Computed values

Task: estimate the r²SCAN+rVV10 result for PbTi3O7 (100) on top of PrN (100).
Answer: work of separation 0.97 J/m², shortest distance across 2.30 Å and interface dipole 0.14 eV

Q: What does r²SCAN+rVV10 with HSE06 band edges give for 1L-Mo0.25W0.75Se2/1L-WS2 (remark: this method failed a lab check: barrier for holes)?
A: The hole barrier from the lower sheet into the upper is -0.494 eV.

Q: What does r²SCAN+rVV10 give for CuZn (110)/BeAl2O4 (101) (olivine structure) (remark: this method failed a lab check: a work of adhesion's change between two substrates)?
A: The work of separation is 0.81 J/m², the work of adhesion (at most twice the metal's surface energy) is 0.81 J/m² and the contact angle is 120 degrees.

Task: estimate the r²SCAN+rVV10 with HSE06 band edges result for a film of RbDyO2 (10-11) on Si3Ge (210) [diamond structure (310)] (remark: 4f levels left out).
Answer: valence offset (film less substrate) -2.94 eV and conduction offset (film less substrate) 1.27 eV

Q: What does r²SCAN+rVV10 with HSE06 band edges give for NiAl (110) deposited on trigonal La2O3 (01-11) (remark: this method failed a lab check: a barrier's change between two metals on one substrate)?
A: The electron barrier is 1.95 eV and the hole barrier is 3.32 eV.

Q: What does r²SCAN+rVV10 give for trigonal Si3N4 (10-10) on top of Ba3As2O8 (01-12)?
A: The work of separation is 2.06 J/m², the shortest distance across is 1.66 Å and the interface dipole is 1.77 eV.

Task: estimate the r²SCAN+rVV10 result for Ho (0001) on top of TaB2 (0001).
Answer: work of separation 4.63 J/m², shortest distance across 2.57 Å and contact potential -2.91 eV

Task: estimate the r²SCAN result for Mg_Ga at the Pd(001)/GaAs(001) interface (0.78×10¹⁴ cm⁻²) (remark: the reference site may not be converged; an idealized interface; this method failed its lab check on Si and Ge).
Answer: segregation energy (from the interior of GaAs) -0.45 eV

Q: What does r²SCAN+rVV10 with HSE06 band edges give for P42/nmc HfO2(001) on Pbca PdSe2(001)?
A: The valence offset (film less substrate) is -3.47 eV.

Q: What does r²SCAN with HSE06 band edges give for Au3Cu on ZnO(0001) (remark: this method failed its lab check)?
A: The electron barrier is 0.41 eV and the hole barrier is 2.09 eV.

Task: estimate the r²SCAN result for CoSi2 on Si(110), with segregated In.
Answer: interface energy 1.24 J/m²

Q: What does r²SCAN+rVV10 give for 1L-Mo0.5W0.5S2/1L-PtSe2?
A: The binding energy is 15.95 meV/Å², the spacing is 3.412 Å and the interface dipole is 0.034 eV.

Q: What does r²SCAN give for Nb3Ga2 on a Si (111) substrate?
A: The interface energy is 0.44 J/m².

Q: What does r²SCAN+rVV10 with HSE06 band edges give for a film of BaSrTi2O6 (100) [perovskite (110)] on HgCdTe2 (100) [zincblende (110)]?
A: The valence offset (film less substrate) is -2.58 eV and the conduction offset (film less substrate) is 0.29 eV.

Q: What does HSE give for N in place of Si at the interface of Er3Si5(11-21) on Si(001) (1.69×10¹⁴ per cm²) (remark: another sort of site lies lower; a lone dopant may differ; an idealized interface; the same calculation in r2SCAN failed its lab check)?
A: The energy relative to the main interface site (in place of Si, in the interior of Si) is 2.49 eV, the energy relative to the main interface site (in place of Si, in the third atomic layer of Si) is 1.52 eV, the energy relative to the main interface site (in place of Si, in the first atomic layer of Er3Si5) is 0.00 eV, the energy relative to the main interface site (as an interstitial, in the interface) is -0.99 eV, the energy relative to the main interface site (in place of Si, in the interface) is 0.00 eV and the energy relative to the main interface site (in place of Si, in the interior of Er3Si5) is 0.81 eV.

Task: estimate the r²SCAN+rVV10 result for Fm-3m NiO(100) on P42/mnm MnO2(100).
Answer: work of separation 1.52 J/m², shortest distance across 1.94 Å and interface dipole -2.58 eV